BEEF-vdW on rev-vdW-DF2 geometries gives an ordered monolayer of the thiol C10H5F17S (R-SH → RS* + H*, R = 1H,1H,2H,2H-perfluorodecyl, H* on a surface anion) on bare tetragonal SrTiO3(001), TiO2-ended (2.2 molecules per nm², 2 per cell) (remark: not checked against measurements) a SAM formation energy per molecule vs the unfunctionalized surface and gas-phase precursor (negative if exothermic) of -1.63 eV.
RPBE//rev-vdW-DF2 predicts that the reaction HCOOH* → CHOH* + O* on Mo(321) precovered with 2.4 (Cp) per nm² (1.67 nm² cell) (remark: the layer has a lower arrangement that the search missed; the clean surface's cell may differ in width) has a transition-state destabilization relative to the clean surface, both energies referenced to the gas (positive = less stable) of -0.01 eV.
r²SCAN+rVV10//rev-vdW-DF2 predicts that SiH3CH3(ads) → CH3(ads) + SiH3(ads) on NiSi2(111) (Si termination, Ni precoverage 15.6 nm⁻²) (1.15 nm² cell) (remark: not checked against measurements) has a ΔE_rxn (species adsorbed separately) of 0.14 eV.
harmonic transition-state theory on r²SCAN+rVV10//rev-vdW-DF2 predicts that the reaction SiClCH2CHCH2* → CH2CHCH2* + SiCl* on Co/Si-terminated CoSi2(110) (remark: the same calculation in rev-vdW-DF2 missed its lab check on barriers; a lower minimum than the products' lies just after the saddle) has a base-10 logarithm of the per-site reverse rate constant in s⁻¹ at 300 °C and unit coverages of 1.2.
B2GP-PLYP-D3(BJ)//ωB97X-D3(BJ) predicts that the gas-phase dissociative ionization e⁻ + BMe3(PMe3) → BMe2(PMe3) + CH3⁺ + 2 e⁻ (remark: not checked against measurements) has a thermochemical threshold Eth(0 K) of 13.33 eV.
HSE06 predicts that Pd on Ga's site in CuAu-I ordered InGaAs2 in P-4m2 (an ordered alloy, in its lowest form at each charge) (remark: the spin is unsure; not checked against measurements) has a Fermi level above EV at which the stable charge state changes between +1 and 0, for a hydrostatic volume change of -1.5% of 0.002 eV, a Fermi level above EV at which the stable charge state changes between +1 and 0, for a hydrostatic volume change of +1.5% of 0.011 eV and a Fermi level above EV at which the stable charge state changes between +1 and 0, for the lowest-energy defect orientation at +1% strain under uniaxial stress along [100], indexed on the tetragonal cell of 0.004 eV.
r²SCAN+rVV10 predicts that tetragonal (P42/nmc) HfO2 with S on 3.12% of the anion sites (stress-free, Hf32O62S2 cell) (remark: the tetragonal cell is distorted, and is tetragonal only on average) has an ECN(Hf) of 6.6, an average first-shell bond length of Hf of 2.139 Å, an ECN(O) of 3.4, an average first-shell bond length of O of 2.139 Å, an ECN(S) of 3.9 and an average first-shell bond length of S of 2.550 Å.
optB88-vdW//rev-vdW-DF2 gives cyclo[CH2CH2CH2CH2CH]* → cyclo[CH2CH2CH2CHCH]* + H* on Al/Cu-terminated θ-CuAl2(101) (remark: the same calculation in rev-vdW-DF2 missed its lab check) a transition-state energy relative to the adsorbed reactant of 1.12 eV.